With r2SCAN, we obtain for aluminium nitride [P6$_{3}$mc] (wurtzite structure, in tension along [0001], other stresses relaxed) a distance between the Al-N neighbours that the load stretches most (at 12.5% tensile strain) of 2.095 Å, a distance between the Al-N neighbours that the load stretches most (at 15% tensile strain) of 2.173 Å, a distance between the Al-N neighbours that the load stretches most (at 15.8% tensile strain) of 2.200 Å, a distance between the Al-N neighbours that the load stretches most (at 17.5% tensile strain) of 2.268 Å and a distance between the Al-N neighbours that the load stretches most (at 20% tensile strain) of 2.396 Å.